compound  symmetry  system  experimental value  theory  remark  B0 [GPa]
Pt5 W1  Amm2, orthorhombic  -  -  PET-OMat-S (machine-learned potential)  -  252
Cr1 Cu1 Ta2  P4/mmm, tetragonal  -  -  DFT-PBEsol  -  217
Al1 Pb1 Sb1  P-3m1, trigonal  -  -  MACE-MPA-0 (machine-learned potential)  doubtful: it relaxed to a cell whose proportions differ from the given one's by over 8%  41
Ni5 Pd1 Pt4  P4/mmm, tetragonal  -  -  EAM (force field)  -  201
Al1 Au1 Sr2  Amm2, orthorhombic  -  -  DFT-HSE06  -  32
Al5 As3 P1 Sb1  C2, monoclinic  C2 order with 50% unlike pairs  -  MACE-MPA-0 (machine-learned potential)  -  77
B6 Ca1 O12 Pb2  R-3, rhombohedral  -  -  MACE-MPA-0 (machine-learned potential)  -  39
C2 Fe1 Y1  P4/nmm, tetragonal  -  -  PET-OMat-S (machine-learned potential)  -  167
Cd1 Hg1 S3 Zn1  P3m1, trigonal  -  -  Stillinger-Weber (force field)  -  78
MgBe3Te4  P-43m  -  -  DFT-r2SCAN  -  53
Al2 Se6 Zn3  R3, rhombohedral  -  -  MACE-MPA-0 (machine-learned potential)  -  46
Cd3SnMgSe5  R3m  -  -  PET-OMat-S (machine-learned potential)  -  56
Bi1 Ca2 Fe1 O6  C2/m, monoclinic  -  -  PET-OMat-S (machine-learned potential)  not the ground state  128
Pd4Ag5  Immm  on the lattice of Pd4Cu5  -  MACE-MPA-0 (machine-learned potential)  -  348
Mn3Ni2  P4/mmm  -  -  DFT-PBEsol  doubtful  172
B1 Fe1 Ni2  Pnma, orthorhombic  -  -  PET-OMat-S (machine-learned potential)  -  218
C4 V3 W1  P4/mmm, tetragonal  -  -  DFT-PBEsol  -  342
Br5 Fe1 Li2  Cm, monoclinic  -  -  MACE-MPA-0 (machine-learned potential)  -  8
Cs3MnCl5  I4/mcm  -  -  DFT-r2SCAN  -  13
ZnAl2O4  Cmcm  -  ZnAl2O4 (Fd-3m): bulk modulus 201.7 GPa  DFT-PBEsol  -  216
TaMoMn  Imma  -  -  SevenNet-l3i5 (machine-learned potential)  -  210
Sc4RuNi  I422  at 4 GPa  -  DFT-PBEsol  -  111
Ca2 Cs1 K1 Sb2  P4mm, tetragonal  -  -  DFT-PBEsol  -  19
Fe1 Mn1 Ni2  Pmm2, orthorhombic  -  -  MEAM (force field)  -  169